4H-SiC, oxygen-hydrogen pair (O_C–H_i), 4H polytype, charge 0, spin 1/2, on the quasi-cubic site of C, about C1 symmetry, nucleus: Si with 1 H at 1.55 Å and 3 C at 1.86 to 1.90 Å, 3.29 Å from the atom with the most spin by r2SCAN on HSE06 geometries (remark: this charge is never the stable one; the isotropic part lacks core polarization) => ²⁹Si Fermi contact term -259 MHz, A_dip(²⁹Si) (A∥ = A_iso + 2A_dip) -23.5 MHz
pristine Cu(111), reaction Ru(EtCp)2 → Ru(EtCp)* + EtCp* (Ru(EtCp)2 = bis(ethylcyclopentadienyl)ruthenium) at a full inhibitor layer of iodoethane (bound by EtI → C2H5* + I*; 2.7 per nm²), 1.48 nm² of surface per supercell by rev-vdW-DF2//r2SCAN+rVV10 (remark: not checked against measurements; a surface atom is drawn up, over an unknown barrier; from a constrained structure, not a true saddle) => E_TS relative to the separated reactants 2.59 eV, energy barrier with respect to the adsorbed state 3.24 eV, TS energy on the inhibited surface relative to that on the uninhibited surface, each at its best site 2.49 eV
non-crystalline HfO2 with 6.7 surface OH groups per square nanometer, reaction O-[C4H12NSi]* + HfCp(OMe)3 → O-Hf(C5H5)(OMe)2* + [C4H12NSi]OMe (HfCp(OMe)3 = (cyclopentadienyl)trimethoxohafnium) at a full inhibitor layer of bis(dimethylamino)dimethylsilane (bound by SiMe2(NMe2)2 + H* → SiC4H12N* + C2H7N; 1.7 per nm²), at a gas pressure of 10 Pa, in a 1.19 nm² simulation cell by transition-state theory on optB88-vdW//r2SCAN+rVV10 (remark: not checked against measurements; no saddle was found; one patch of a glass that a learned potential made; the products lie above the transition state; with estimated vibrations) => base-10 logarithm of the reactive sticking coefficient, 250 °C -9.8
Ga–N bond cleavage in Ga(OH)2(H2O)-NHGa(OH)2(H2O) (a cluster model of GaN) by Cl⁻ in aqueous solution, 3 extra explicit H2O, [etchant] = 1 M, incoming ligand coordinates to the metal first by ωB97M-V/SMD//B3LYP-D4 (remark: this method missed its lab check; in ωB97M-V/SMD it lies below a neighboring minimum, so is no barrier from that side; includes the metal's uptake of water; the metal may hold too few waters; forms with a further bridge, which can be much lower, were left out) => free energy of TS1 (Ga–Cl formation with H transfer) relative to the isolated reactants at 25 °C 1.0 kJ mol⁻¹
NH3 on clean TiC(100), intact molecule, surface coverage 0.82 nm^-2 by r2SCAN+rVV10 (remark: this method missed its lab check) => adsorption energy (negative if bound) -0.96 eV
quartz (SiO2) [No. 154], boron-boron pair (BSi–BSi), C1-symmetric defect with net charge -1 by HSE06 at r2SCAN's lattice => average distance to 3 neighbouring O atoms from the defect B whose closest O is nearer 1.432 Å, avg. B–O separation (3 O neighbours, B of the defect more distant from its closest O) 1.435 Å
alpha-Al2O3 [R-3c], Ga on Al's site, charge -2, Ga relaxed off the site by HSE => Ga self-force constant along the softest principal axis 5.0 eV/Å², on-site IFC of Ga (intermediate axis) 12.0 eV/Å², maximum principal value of the onsite force-constant tensor Φ_ii of the gallium atom 12.0 eV/Å²
zinc-blende AlAs, tungsten substituting for aluminum (WAl), defect charge +1, spin moment 2 μ_B, concentration 1·10²⁰ cm⁻³, RTA solution at T = 300 K, neglecting scattering by free electrons and holes by PBEsol (partly with r2SCAN force constants) + T-matrix and Boltzmann transport (remark: the same calculation in r2SCAN missed its lab check on dopants that give free carriers; the defect's scattering is probably a little low; leaves out scattering by the defect's spin or reorientation) => phonon frequency at 50% cumulative lattice thermal conductivity 2.1 THz, phonon mean free path Λ corresponding to a normalized cumulative thermal conductivity of 50% 87 nm
amorphous Si3N4 with 4.3 NH2 and 4.3 NH per nm², RuO4 adsorbed on a full inhibitor layer of trichloro(propyl)silane (bound by Si(nPr)Cl3 + H* → SiC3H7Cl2* + HCl; 2.6 per nm²), less one molecule per cell,, 1.16 nm² cell by rev-vdW-DF2//r2SCAN+rVV10 (remark: not checked against measurements; one patch of a glass that a learned potential made; the slab has a lower form) => ΔE_ads for the molecularly adsorbed state (negative = stable) -0.41 eV
NiAl(110) + 4.3 H/nm² (adsorbed on the bare surface), periodic surface cell, 0.92 nm² in area by r2SCAN+rVV10 (remark: this method missed its lab check on level shifts) => vacuum level relative to the Fermi level 4.64 eV, change in work function from the unmodified surface -0.24 eV
Σ13 (431)[-111] symmetric tilt grain boundary in CsCl-type RhAl by r²SCAN (remark: not checked against measurements) => W_sep (work of separation) 2.87 J/m²
substrate-free ZrO2 film with a thickness of 5 cation layers, cut parallel to the (111) plane of the polar Pca21 crystal, biaxially strained by -1.5%, positive and negative faces capped with OH⁻ and H⁺ respectively, 1 of each per 44 Å² cell, polar axis [001] by r2SCAN+rVV10 (remark: not checked against measurements) => separation of cation layers 1 and 2 (layer 1 at the face with positive polarization charge) 3.008 Å, separation of cation layers 2 and 3 (layer 1 at the face with positive polarization charge) 2.994 Å, separation of cation layers 3 and 4 (layer 1 at the face with positive polarization charge) 3.007 Å, separation of cation layers 4 and 5 (layer 1 at the face with positive polarization charge) 2.993 Å
gaseous GeCl2(NMe2)2⁺, doublet, cation of: dichlorobis(dimethylamino)germane by ωB97X-D3(BJ) => ZPE correction 4.557 eV
fragmentation pathway [RuOF]⁺ → RuF + [O]⁺ (gas phase) by ωB97M-V//ωB97X-D3(BJ) (remark: not checked against measurements) => dissociation energy (T = 0 K) 9.56 eV
the aqueous cleavage of the Si-O bond of Si(CH3)3-OSiH3 (a cluster model of a low-k organosilicate) by HF2⁻, 3 further explicit waters, etchant at 1 mol/L, associative path by ωB97M-V/SMD//B3LYP-D4 (remark: this method missed its lab check) => electronic energy of the reactant complex relative to the isolated reactants -30.2 kJ mol⁻¹, electronic energy of the first transition state (Si-F bond formation) relative to the separated reactants 25.9 kJ mol⁻¹, electronic energy of INT (adduct) relative to infinitely separated reactants 17.1 kJ mol⁻¹, electronic energy of TS2 (Si-O bond cleavage and H transfer) relative to the separated reactants 26.3 kJ mol⁻¹, product complex (PC) electronic energy relative to infinitely separated reactants -31.6 kJ mol⁻¹
clean Si(001)-(2×1) surface, band of the bend of SiH bonded to two Cl and Si (the lower in wavenumber of 2 such; one mode per cell) at the reacting site after the step SiH2Cl2(g) → SiHCl2* + H* (at the two atoms of one dimer (bare Si and bare Si)), computational cell 2.4 nm² in area by GGA-PBEsol (remark: the product may have lower forms) => ν̃_harm 705 cm⁻¹